ScSbSe2Te in R3m, +2.25% uniaxial strain along [1-100] by r2SCAN+rVV10 -> mean electron mass 0.76 electron masses